{"compound": "Mg3SbBi", "space_group": "P3m1, #156", "system": "+1.6% equibiaxial strain in (0001), other strain components zero", "method": "r2SCAN", "remark": "without LO-TO splitting", "highest optical phonon frequency at Γ [cm^-1]": 239}
{"compound": "GeSi3O8", "space_group": "C2/m", "method": "PW91", "calculated E_g [eV]": 4.17}
{"compound": "GdYO2", "space_group": "R3m, #160", "system": "biaxially strained by +1% in the (0001) plane", "method": "PBE", "volume [Å3/atom]": 19.3}
{"compound": "Na2Zn2SiSe", "space_group": "P4mm, #99", "system": "biaxially strained by +1.5% in the (001) plane", "method": "PBE", "calculated smallest direct gap [eV]": 0.512}
{"compound": "GaAl2Sb3", "space_group": "I-4m2", "system": "-0.5% uniaxial strain along [001]", "method": "PBE", "volume [Å3/atom]": 30.3}
{"compound": "zinc-blende CdSe", "method": "GW (G0W0@PBE)", "calculated E_g [eV]": 1.11, "experimental value": "band gap = 1.7 eV (zincblende, 300 K)"}
{"compound": "ordered Hf0.5Ti0.5O2", "space_group": "Pmn21, #31", "system": "at a pressure of 10 GPa", "method": "optB88-vdW", "remark": "doubtful", "average electron effective mass [m_e]": 1.49}
{"compound": "TiW", "space_group": "Pm-3m, #221", "system": "uniaxial strain ∥ [111]: +2.4%", "method": "r2SCAN", "N(E) within ~0.2 eV of E_F [states/eV per atom]": 1.623, "Fermi-surface average of v_F [10⁵ m/s]": 4.542, "E_strain [meV per atom]": 4.760, "uniaxial stress (+ tensile, − compressive) [GPa]": 3.877}